| formula | case | method | remark | shortest pseudocubic lattice parameter [angstrom] | intermediate pseudocubic lattice parameter [angstrom] | long-axis lattice parameter of the pseudocubic cell [angstrom] |
|---|---|---|---|---|---|---|
| monoclinic (P21/c) ZrO2 with Y on 6.25% of the cation sites, Ti on 3.12% of the cation sites and compensating vacancies on 1.56% of the O sites | stress-free, one quasi-random Zr29Y2TiO63 cell | DFT-r2SCAN | not checked against measurements | 5.179 | 5.226 | 5.335 |
| silicon-doped tetragonal ZrO2 (P42/nmc) at 12.5% cation substitution, dopants stacked in consecutive adjacent cation planes normal to the polar structure's c axis | relaxed lattice, Zr28Si4O64 simulation cell | DFT-PBEsol | not checked against measurements | 5.003 | 5.032 | 5.204 |
| P42/nmc Hf0.5Zr0.5O2 containing 6.25 cation% La, compensating O vacancies on 1.56% and further uncompensated O vacancies on 3.12% of the O sites | fully relaxed, single Hf15Zr15La2O61 SQS | DFT-PBEsol | not checked against measurements; the tetragonal cell is distorted, and is tetragonal only on average | 5.099 | 5.105 | 5.176 |
| non-polar Pbcn phase of HfO2 with 6.25% of the cations replaced by Bi and 1.56% of the O sites vacant for charge compensation | fully relaxed, single Hf30Bi2O63 SQS | DFT-PBEsol | not checked against measurements | 4.970 | 5.188 | 5.632 |
| aluminum and germanium co-doped monoclinic ZrO2 (P21/c) on 6.25% and 3.12% of cation sites respectively, with 1.56% of O sites vacant for charge compensation | fully relaxed, single Zr29Al2GeO63 SQS | r2SCAN+rVV10 | not checked against measurements | 5.106 | 5.148 | 5.331 |
| monoclinic (P21/c) ZrO2 with Gd on 12.5% of the cation sites and F on 6.25% of the anion sites | stress-free, one quasi-random Zr28Gd4O60F4 cell | r2SCAN+rVV10 | not checked against measurements | 5.201 | 5.257 | 5.350 |
| P21/c ZrO2 with 3.12% of the cations replaced by Lu and 3.12% by Nb | fully relaxed, single Zr30LuNbO64 SQS | DFT (LDA) | not checked against measurements | 5.084 | 5.181 | 5.237 |
| cerium-doped ZrO2 in the polar Pca2_1 phase, Ce on 6.25% of cation sites | in-plane lattice fixed to the polar phase's (001) plane at -2% biaxial strain, most stable orientation of this phase, one Zr30Ce2O64 special quasirandom structure | DFT-PBEsol | not checked against measurements | 4.976 | 5.168 | 5.295 |
| non-polar orthorhombic (Pbcn) HfO2 with Sn on 3.12% of the cation sites and uncompensated vacancies on 3.12% of the O sites | stress-free, one quasi-random Hf31SnO62 cell | DFT (LDA) | not checked against measurements | 4.893 | 5.135 | 5.620 |
| tetragonal P42/nmc HfO2 with Gd substituting 6.25% of the cation sites and charge-compensating vacancies on 1.56% of the O sites | in-plane lattice fixed to the polar phase's (111) plane at 0% biaxial strain, most stable orientation of this phase, one Hf30Gd2O63 special quasirandom structure | r2SCAN+rVV10 | not checked against measurements; the tetragonal cell is distorted, and is tetragonal only on average | 5.080 | 5.095 | 5.167 |
| Ti-doped antipolar orthorhombic Pbca Hf0.5Zr0.5O2 with 6.25% of the cation sites occupied by Ti | in-plane lattice fixed to the polar phase's (111) plane at +2% biaxial strain, most stable orientation of this phase, one Hf15Zr15Ti2O64 special quasirandom structure | DFT (LDA) | not checked against measurements | 4.999 | 5.038 | 5.223 |
| non-polar orthorhombic (Pbcn) HfO2 with Si on 6.25% of the cation sites, with the dopants filling adjacent cation planes in turn, normal to the polar phase's b axis | relaxed lattice, Hf30Si2O64 simulation cell | r2SCAN+rVV10 | not checked against measurements | 4.865 | 5.145 | 5.651 |
| gadolinium and germanium co-doped monoclinic Hf0.5Zr0.5O2 (P21/c) on 12.5% and 6.25% of cation sites respectively, with 3.12% of O sites vacant for charge compensation | fully relaxed, single Hf13Zr13Gd4Ge2O62 SQS | DFT-HSE06 | not checked against measurements | 5.180 | 5.200 | 5.346 |
| La-substituted polar orthorhombic Hf0.5Zr0.5O2 with La on 6.25% of cation sites and 1.56% of the O sites vacant to compensate it | in-plane lattice fixed to the polar phase's (001) plane at +2% biaxial strain, most stable orientation of this phase, one Hf15Zr15La2O63 special quasirandom structure | r2SCAN+rVV10 | not checked against measurements | 5.011 | 5.167 | 5.387 |
| non-polar orthorhombic (Pbcn) Hf0.5Zr0.5O2 with Sc on 6.25% of the cation sites, compensating vacancies on 1.56% of the O sites and uncompensated vacancies on 1.56% of the O sites | fully relaxed, single Hf15Zr15Sc2O62 SQS | DFT-PBEsol | not checked against measurements; an electronic state is unsure | 4.963 | 5.194 | 5.659 |
| monoclinic Hf0.5Zr0.5O2 (P21/c) alloyed with Si at 6.25% of the metal sites | fully relaxed, single Hf15Zr15Si2O64 SQS | DFT (LDA) | not checked against measurements | 5.073 | 5.081 | 5.279 |
| P21/c ZrO2 with 3.12% of the cations replaced by Al and 3.12% by Ta | fully relaxed, single Zr30AlTaO64 SQS | DFT-r2SCAN | not checked against measurements | 5.138 | 5.192 | 5.333 |
| gadolinium and cerium co-doped monoclinic HfO2 (P21/c) on 12.5% and 6.25% of cation sites respectively, with 3.12% of O sites vacant for charge compensation | fully relaxed, single Hf26Gd4Ce2O62 SQS | r2SCAN+rVV10 | not checked against measurements | 5.192 | 5.203 | 5.362 |
| Y-doped m-ZrO2 (P21/c, 6.25% cation substitution, charge-compensating vacancies at 1.56% of O sites, dopants sequentially filling neighboring cation planes normal to the polar-phase b axis) | relaxed lattice, Zr30Y2O63 simulation cell | DFT (LDA) | - | 5.108 | 5.189 | 5.259 |
| antipolar orthorhombic (Pbca) HfO2 with Y on 6.25% of the cation sites and Nb on 6.25% of the cation sites | stress-free, one quasi-random Hf28Y2Nb2O64 cell | DFT (LDA) | not checked against measurements | 4.960 | 5.012 | 5.182 |
| Co-doped m-HfO2 (P21/c), 3.12 cat% Co, with 1.56% compensating O vacancies | fully relaxed, single Hf31CoO63 SQS | DFT-PBEsol | not checked against measurements | 5.101 | 5.165 | 5.273 |
| tetragonal P42/nmc ZrO2 with Sc substituting 6.25% of the cation sites and charge-compensating vacancies on 1.56% of the O sites | in-plane lattice fixed to the polar phase's (111) plane at +2% biaxial strain, most stable orientation of this phase, one Zr30Sc2O63 special quasirandom structure | DFT-r2SCAN | not checked against measurements; the tetragonal cell is distorted, and is tetragonal only on average | 5.120 | 5.135 | 5.248 |
| Pb-doped m-ZrO2 (P21/c), 6.25 cat% Pb, with 3.12% compensating O vacancies | fully relaxed, single Zr30Pb2O62 SQS | DFT-HSE06 | not checked against measurements | 5.153 | 5.202 | 5.350 |
| tetragonal P42/nmc HfO2 with Mg substituting 3.12% of the cation sites and charge-compensating vacancies on 1.56% of the O sites | in-plane lattice fixed to the polar phase's (111) plane at 0% biaxial strain, most stable orientation of this phase, one Hf31MgO63 special quasirandom structure | r2SCAN+rVV10 | not checked against measurements; the tetragonal cell is distorted, and is tetragonal only on average | 5.047 | 5.088 | 5.154 |